Relaxed structures from a DFT study of these cases:
- tetrakis(dimethylamido)hafnium adsorbed on a full inhibitor layer of acetic acid (bound by AcOH → C2H3O2* + ½ H2; 5.2 per nm²) on bare cubic TaN(100), distorted
- the reaction [C2H3O2]* + Hf(NMe2)4 → NMe2* + [C2H3O2]Hf(NMe2)3* (Hf(NMe2)4 = tetrakis(dimethylamido)hafnium) at a full inhibitor layer of acetic acid (bound by AcOH → C2H3O2* + ½ H2; 5.2 per nm²) on bare cubic TaN(100), distorted
- the reaction Hf(NMe2)4 → C8H23HfN4* + H* (by C-H scission, on the surface's metal atoms; Hf(NMe2)4 = tetrakis(dimethylamido)hafnium) at a full inhibitor layer of acetic acid (bound by AcOH → C2H3O2* + ½ H2; 5.2 per nm²) on bare cubic TaN(100), distorted
- the reaction Hf(NMe2)4 → Hf(NMe2)3* + NMe2* (Hf(NMe2)4 = tetrakis(dimethylamido)hafnium) at a full inhibitor layer of acetic acid (bound by AcOH → C2H3O2* + ½ H2; 5.2 per nm²) on bare cubic TaN(100), distorted
- tetrakis(dimethylamido)hafnium adsorbed on a full inhibitor layer of acetic acid (bound by AcOH → C2H3O2* + ½ H2; 5.2 per nm²), less one molecule per cell, on bare cubic TaN(100), distorted
- the reaction Hf(NMe2)4 → C8H23HfN4* + H* (by C-H scission, on the surface's metal atoms; Hf(NMe2)4 = tetrakis(dimethylamido)hafnium) at a full inhibitor layer of acetic acid (bound by AcOH → C2H3O2* + ½ H2; 5.2 per nm²), less one molecule per cell, on bare cubic TaN(100), distorted
- the reaction Hf(NMe2)4 → Hf(NMe2)3* + NMe2* (Hf(NMe2)4 = tetrakis(dimethylamido)hafnium) at a full inhibitor layer of acetic acid (bound by AcOH → C2H3O2* + ½ H2; 5.2 per nm²), less one molecule per cell, on bare cubic TaN(100), distorted

They can include metastable forms and reference structures, such as a clean host or a free molecule. Learned potentials proposed many of the starting structures, and made any amorphous part.

A slab (C14H21N48O14Ta48), relaxed in r2SCAN+rVV10 with the first 32 atoms held:
145
Lattice="12.4087 0 0 0 12.4087 0 0 0 22.5" pbc="T T F"
N 0 0 6
N 3.102 0 6
N 6.204 0 6
N 9.306 0 6
Ta 1.551 1.551 6
Ta 4.653 1.551 6
Ta 7.755 1.551 6
Ta 10.858 1.551 6
N 0 3.102 6
N 3.102 3.102 6
N 6.204 3.102 6
N 9.306 3.102 6
Ta 1.551 4.653 6
Ta 4.653 4.653 6
Ta 7.755 4.653 6
Ta 10.858 4.653 6
N 0 6.204 6
N 3.102 6.204 6
N 6.204 6.204 6
N 9.306 6.204 6
Ta 1.551 7.755 6
Ta 4.653 7.755 6
Ta 7.755 7.755 6
Ta 10.858 7.755 6
N 0 9.306 6
N 3.102 9.306 6
N 6.204 9.306 6
N 9.306 9.306 6
Ta 1.551 10.858 6
Ta 4.653 10.858 6
Ta 7.755 10.858 6
Ta 10.858 10.858 6
Ta 2.948 0 8.14
N 4.659 1.368 8.087
N 10.858 1.373 8.088
N 1.551 1.733 8.103
N 7.744 1.723 8.079
Ta 3.281 3.108 8.126
Ta 9.467 3.098 8.129
N 1.546 4.47 8.081
N 7.749 4.473 8.077
N 4.659 4.837 8.07
N 10.857 4.828 8.079
Ta 2.929 6.203 8.134
Ta 9.136 6.201 8.13
N 4.658 7.568 8.072
N 10.855 7.58 8.078
N 1.547 7.936 8.08
N 7.752 7.932 8.078
Ta 3.282 9.299 8.126
Ta 9.467 9.311 8.13
N 1.553 10.675 8.105
N 7.74 10.68 8.078
N 4.658 11.038 8.087
N 10.861 11.033 8.089
Ta 9.132 12.404 8.129
Ta 0.119 -0.001 8.254
Ta 6.054 3.102 8.273
Ta 12.25 3.116 8.276
Ta 0.146 6.204 8.268
Ta 6.356 6.203 8.279
Ta 6.053 9.302 8.274
Ta 12.252 9.292 8.275
Ta 6.351 12.406 8.295
Ta 1.496 1.492 10.189
Ta 1.491 10.912 10.191
N 9.366 0 10.31
Ta 7.695 1.45 10.302
Ta 4.703 1.631 10.305
Ta 10.934 1.625 10.304
N 3.048 3.099 10.315
N 9.265 3.087 10.293
Ta 10.92 4.547 10.302
Ta 4.702 4.559 10.288
Ta 1.475 4.724 10.293
Ta 7.683 4.749 10.294
N 3.128 6.201 10.297
N 9.345 6.203 10.295
Ta 1.478 7.678 10.293
Ta 7.68 7.659 10.295
Ta 4.704 7.842 10.29
Ta 10.92 7.859 10.301
N 3.049 9.305 10.314
N 9.265 9.318 10.294
Ta 4.702 10.77 10.306
Ta 10.932 10.783 10.305
Ta 7.7 10.957 10.301
N 3.072 12.405 10.413
N 0.127 3.085 10.539
N 6.323 3.088 10.494
N 6.062 6.201 10.497
N 12.278 6.203 10.499
N 0.127 9.319 10.539
N 6.323 9.318 10.495
N 6.064 12.405 10.519
N 12.396 0 10.612
O 7.762 1.126 12.405
O 4.629 1.98 12.403
O 10.776 1.964 12.401
O 4.647 4.236 12.395
O 10.773 4.22 12.392
O 1.603 5.072 12.388
O 7.75 5.075 12.396
O 1.604 7.329 12.388
O 7.748 7.331 12.397
O 4.646 8.165 12.395
O 10.774 8.185 12.391
O 4.629 10.421 12.404
O 10.778 10.441 12.402
O 7.768 11.28 12.405
C 4.67 3.111 12.976
C 10.665 3.094 12.964
C 1.699 6.201 12.957
C 7.726 6.203 12.975
C 4.668 9.29 12.977
C 10.667 9.311 12.964
C 7.741 12.407 12.983
C 10.317 3.101 14.421
C 2.011 6.2 14.422
C 10.323 9.302 14.422
C 4.804 3.109 14.469
H 9.224 3.102 14.48
H 3.102 6.199 14.51
C 7.61 6.203 14.469
C 4.797 9.289 14.47
H 9.23 9.308 14.484
C 7.625 12.405 14.477
H 5.874 3.072 14.697
H 6.544 6.214 14.713
H 5.867 9.283 14.703
H 6.559 12.366 14.721
H 8.043 0.907 14.899
H 4.333 2.226 14.896
H 10.689 2.205 14.912
H 4.392 4.02 14.897
H 10.688 4.004 14.901
H 1.627 5.301 14.899
H 8.05 5.302 14.891
H 1.628 7.099 14.9
H 8.068 7.095 14.891
H 4.349 8.394 14.897
H 10.689 8.395 14.899
H 4.358 10.188 14.896
H 10.702 10.194 14.915
H 8.106 11.525 14.899

A slab (C22H45HfN52O14Ta48), relaxed in r2SCAN+rVV10 with the first 32 atoms held:
182
Lattice="12.4087 0 0 0 12.4087 0 0 0 27.5" pbc="T T F"
N 0 0 6
N 3.102 0 6
N 6.204 0 6
N 9.306 0 6
Ta 1.551 1.551 6
Ta 4.653 1.551 6
Ta 7.755 1.551 6
Ta 10.858 1.551 6
N 0 3.102 6
N 3.102 3.102 6
N 6.204 3.102 6
N 9.306 3.102 6
Ta 1.551 4.653 6
Ta 4.653 4.653 6
Ta 7.755 4.653 6
Ta 10.858 4.653 6
N 0 6.204 6
N 3.102 6.204 6
N 6.204 6.204 6
N 9.306 6.204 6
Ta 1.551 7.755 6
Ta 4.653 7.755 6
Ta 7.755 7.755 6
Ta 10.858 7.755 6
N 0 9.306 6
N 3.102 9.306 6
N 6.204 9.306 6
N 9.306 9.306 6
Ta 1.551 10.858 6
Ta 4.653 10.858 6
Ta 7.755 10.858 6
Ta 10.858 10.858 6
Ta 9.146 -0.001 8.142
N 4.659 1.373 8.075
N 10.859 1.381 8.094
N 1.555 1.73 8.1
N 7.76 1.73 8.078
Ta 3.285 3.121 8.133
Ta 9.475 3.116 8.131
N 1.545 4.472 8.071
N 7.743 4.478 8.067
N 4.683 4.84 8.062
N 10.881 4.842 8.071
Ta 2.946 6.203 8.138
Ta 9.146 6.203 8.132
N 4.669 7.574 8.072
N 10.873 7.592 8.064
N 1.554 7.941 8.062
N 7.768 7.94 8.073
Ta 3.276 9.307 8.135
Ta 9.485 9.318 8.137
N 1.572 10.689 8.133
N 7.762 10.679 8.079
N 4.653 11.041 8.077
N 10.859 11.043 8.109
Ta 2.939 12.405 8.129
Ta 6.059 3.098 8.268
Ta 12.25 3.115 8.269
Ta 0.164 6.213 8.255
Ta 6.372 6.217 8.273
Ta 6.063 9.308 8.266
Ta 12.28 9.331 8.291
Ta 0.131 12.39 8.311
Ta 6.364 12.407 8.272
Ta 1.487 1.527 10.172
N 3.105 0.012 10.322
N 9.361 0.01 10.337
Ta 7.687 1.463 10.296
Ta 4.709 1.644 10.285
Ta 10.929 1.652 10.306
N 3.059 3.104 10.33
N 9.271 3.098 10.307
Ta 4.715 4.567 10.273
Ta 10.929 4.584 10.284
Ta 1.516 4.73 10.276
Ta 7.728 4.738 10.28
N 3.172 6.201 10.303
N 9.379 6.209 10.302
Ta 1.532 7.674 10.272
Ta 7.725 7.662 10.291
Ta 4.747 7.807 10.275
Ta 10.954 7.847 10.268
N 3.087 9.308 10.318
N 9.292 9.319 10.313
Ta 4.747 10.716 10.286
Ta 10.943 10.763 10.34
Ta 7.711 10.969 10.298
Ta 1.443 11.006 10.394
N 0.129 3.122 10.536
N 6.333 3.108 10.483
N 6.117 6.184 10.49
N 12.323 6.204 10.483
N 0.16 9.31 10.533
N 6.368 9.291 10.47
N 6.06 12.404 10.476
N 12.318 0.072 10.622
O 10.82 8.07 12.346
O 7.601 1.144 12.407
O 4.663 2.007 12.406
O 10.786 2.017 12.428
O 4.679 4.263 12.386
O 10.749 4.271 12.377
O 1.689 5.054 12.377
O 7.776 5.06 12.389
O 1.652 7.299 12.358
O 7.773 7.317 12.402
O 4.742 8.081 12.392
O 4.821 10.33 12.405
O 7.607 11.301 12.409
O 10.851 10.321 12.497
H 2.446 9.414 12.629
H 2.393 0.852 12.693
N 1.499 11.327 12.744
H 3.562 11.964 12.737
C 7.351 0.017 12.936
C 1.805 6.184 12.932
H 1.16 2.491 13.007
C 4.727 3.142 12.97
C 10.594 3.159 12.958
C 7.721 6.184 12.969
C 4.874 9.199 12.972
C 10.695 9.153 12.985
C 2.585 12.264 13.101
C 1.812 9.989 13.299
H 0.894 9.408 13.416
H 9.954 0.006 13.542
H 5.567 0.034 14.004
C 1.188 2.8 14.056
H 0.544 3.687 14.112
H 2.706 12.368 14.198
C 6.633 0.024 14.251
H 9.009 3.02 14.305
H 2.213 3.125 14.282
H 2.319 10.056 14.267
C 10.089 3.19 14.365
C 2.226 6.232 14.371
H 3.32 6.269 14.366
H 9.185 9.017 14.417
C 10.28 8.996 14.415
C 5.131 9.175 14.448
C 4.925 3.164 14.458
C 7.519 6.168 14.456
Hf 0.34 12.254 14.475
H 6.003 3.222 14.639
H 6.438 6.162 14.629
H 6.214 9.09 14.586
H 9.095 11.302 14.604
C 9.733 12.193 14.587
H 6.862 0.922 14.82
H 10.27 4.164 14.815
H 1.854 7.139 14.846
H 10.602 8.025 14.786
H 6.849 11.537 14.828
N 0.721 1.768 14.949
H 4.545 2.255 14.921
H 4.461 4.047 14.894
H 1.91 5.345 14.915
H 7.941 5.267 14.895
H 7.936 7.059 14.92
H 4.659 8.307 14.907
H 4.794 10.096 14.919
H 9.147 0.621 14.987
H 10.534 2.388 14.951
H 10.643 9.816 15.031
N 10.936 12.004 15.365
H 0.213 9.66 15.972
N 1.326 11.446 16.057
C 0.512 2.292 16.282
H 12.2 3.122 16.285
H 2.646 0.622 16.441
H 1.922 9.437 16.372
C 1.053 10.1 16.513
H 3.361 11.419 16.63
H 1.452 2.684 16.704
C 10.611 11.855 16.764
C 2.444 12.014 16.777
H 9.963 10.978 16.937
H 0.143 1.517 16.956
H 10.058 0.321 17.14
H 11.513 11.738 17.365
H 0.804 10.081 17.584
H 2.254 12.043 17.861
